Calculated properties

1. tetragonal Co<sub>2</sub>NiAl (space group I-4m2, tetragonal), neutral Ni on the Co site (site 2 of 2), periodic cell with 32 atoms: r2SCAN density of states within about 0.4 eV of the Fermi level 0.766 states/eV per atom, spin polarisation near the Fermi level -59.33 %, net spin moment of the cell 24.34 μB, largest spin moment on one atom 1.848 μB
2. Sr3Pt4Zn4 (space group C2/m): HSE06 density of states within about 0.4 eV of the Fermi level 0.281 states/eV per atom
3. orthorhombic Mo<sub>2</sub>C, (110) facet, film 3.7 angstroms in thickness: HSE06 (remark: doubtful: it includes the strain energy of another functional's geometry) surface energy 3.1 J/m²
4. tetragonal CrAl<sub>4</sub> (space group I4/m, tetragonal), (110) facet, film 9.1 angstroms in thickness: HISS (remark: doubtful: it includes the strain energy of another functional's geometry) surface energy 0.7 J/m²
5. tetragonal Pb<sub>3</sub>SnSe<sub>4</sub> (space group I4/mmm, tetragonal), neutral Li interstitial, 32 atoms per supercell, pure elements as reference: PBEsol (remark: doubtful: it includes the strain energy of another functional's geometry) formation energy -0.3 eV
6. monoclinic BaAg<sub>2</sub>SnS<sub>2</sub>Se<sub>2</sub> (space group C2, monoclinic), (100) facet, film 12.3 angstroms in thickness: r2SCAN electron affinity 3.9 eV
7. filled skutterudite ThFe<sub>4</sub>P<sub>12</sub>, neutral P on the Fe site, periodic cell with 34 atoms: HSE06 calculated widest gap near the Fermi level 0.977 eV, calculated gap between filled and empty levels 0.000 eV
8. orthorhombic Si<sub>3</sub>C (space group Cmcm, orthorhombic), (001) facet, film 10.0 angstroms in thickness: PBEsol work function 4.8 eV
9. tetragonal NbWGe<sub>2</sub>Si<sub>2</sub> (space group P4mm, tetragonal), neutral Ge vacancy (next to 4 Ge, 1 Nb, 1 Si and 4 W), 24 atoms per supercell, pure elements as reference: HSE06 (remark: doubtful: it includes the strain energy of another functional's geometry) formation energy 2.7 eV
10. HfPd5In4 (space group P4/mmm), (110) surface, 9.4 Å film: r2SCAN surface energy 1.0 J/m²
11. K3Cl2I (space group P-3m1), (11-20) surface, 4.6 Å film: N12-SX electron affinity 1.3 eV
12. orthorhombic CaTeO<sub>4</sub> (space group Pbcn, orthorhombic), substitutional N on the O site (next to 2 Te), 1 of 32 replaced: PBEsol net spin moment of the cell 1 μB, largest spin moment on one atom 0.649 μB